Relaxed structures from a DFT study of a free-standing (100) film of 2 cation layers cut from antipolar orthorhombic (Pbca) ZrO2; indexed on a 10.1 × 5.3 × 5.1 Å cell, bare

They can include metastable forms, forms that only their symmetry keeps from distorting, and reference structures, such as a clean host or a free molecule. Many lattices were held, and may come from another functional. Learned potentials proposed many of the starting structures, and made any amorphous part.

A film (8 O and 4 Zr atoms), relaxed in r2SCAN+rVV10:
12
Lattice="5.0853 0 0 0 5.2627 0 0 0 18.5" pbc="T T F"
O 0.284 0.97 7.011
O 2.826 3.602 7.011
Zr 4.144 2.259 7.868
Zr 1.602 4.891 7.868
O 2.694 1.125 8.684
O 0.152 3.756 8.684
O 4.926 1.506 9.816
O 2.383 4.138 9.816
Zr 3.476 0.372 10.632
Zr 0.933 3.004 10.632
O 2.251 1.661 11.489
O 4.794 4.293 11.489
